Crystal & Space group & Case & Method & low-frequency dielectric constant used as input to AMSET & Effective polar-optical-phonon (POP) energy [meV] \\
\hline
AgCu$_{3}$O$_{2}$ & R$\bar{3}$m & temperature: 600, bands: hse06, carriers: holes, doping: 19 & phonons at Γ and the response to a field (r2SCAN+U) & 8.4 & 24 \\